Calculated properties

With r2SCAN+rVV10, we obtain for the 180° domain boundary on (10-10) in wurtzite AgI (zigzag 180° wall with IDB* atomic structure, -3% biaxial strain ⊥ Ps) a mean bond length of Ag (inside a domain) of 2.808 Å and a mean bond length of Ag (at the wall) of 2.877 Å.

With r2SCAN+rVV10, we obtain for 4H-structured AgTaO3 (unstressed P-62c structure) (remark: not checked against measurements; the 4H hexagonal cell's phonons weren't tested) a mean bond length of Ag of 2.257 Å, an effective coordination number of Ag of 3.3, a mean bond length of Ta of 1.988 Å and an effective coordination number of Ta of 5.9.